DFT results

Compound	Symmetry	System	Method	Calculated energy band gap [eV]	measured
Mg3MoO4(SO4)2	I4_1/amd	-	HSE06	5.49	-
β-K2SO4-type Ba2SiO4	-	-	HSE06	6.42	-
CaAgSF	Pccm	start: r²SCAN	GW (G₀W₀@r2SCAN)	3.24	-
Ca12RhCu11As12	P-62m	-	HSE06	0.00	-
Mo2AlC MAX phase	-	-	HSE06	0.00	-
P2O3	P2_1/c	-	HSE06	5.05	-
Ba3SnO	Imma	-	HSE06	0.00	-
perovskite CaTiO3	Pnma	-	DD-r2SCANH	4.32	band gap = 3.4 eV (ceramic, approximate)